{"compound": "Al3GaS4I4", "space_group": "Cm", "method": "LDA", "average electron effective mass [m_e]": 0.47}
{"compound": "orthorhombic Na₂CoSe₂", "space_group": "Ibam, no. 72", "method": "HSE06", "remark": "not the ground state", "largest single-site spin moment (m_max) [μ_B]": 2.482}
{"compound": "orthorhombic NbVO₅", "space_group": "Pmn2₁, no. 31", "system": "Mo_Nb defect, 25% Mo", "method": "PBEsol", "remark": "doubtful: differences from other cells or methods may come from unequal k-meshes, smearings or other settings", "largest single-site spin moment (m_max) [μ_B]": 0.403}
{"compound": "tetragonal iridium(IV) oxide", "space_group": "P4₂/mnm, no. 136", "system": "Cu_Ir defect, 1 in 16", "method": "r2SCAN+D3(BJ)-ATM", "DOS near EF (about ±0.4 eV) [states/eV per atom]": 0.480, "near-EF spin polarization [%]": -4.87, "total spin magnetic moment of the cell [μ_B]": 2.755, "largest single-site spin moment (m_max) [μ_B]": 0.819}